non-crystalline InGaZnO4 formed by cooling at 3 kelvin per picosecond, Zn atom (bonded to 5 O; 3.26 Å from the defect) at interstitial H (charge -1; as a hydroxyl; nearest metals In at 2.5 Å, In at 2.5 Å, In at 2.7 Å, Zn at 2.8 Å and Zn at 2.8 Å)
functional: r²SCAN
remark: such values missed their lab check; a learned potential made the glass; it may ionize in a larger cell; metals trap two of the electrons, and in HSE06 such forms are almost never as stable as charge +1; includes a lasting rearrangement of the glass
⁶⁷Zn quadrupole coupling constant (C_Q): -11.3 MHz
η (EFG): 0.71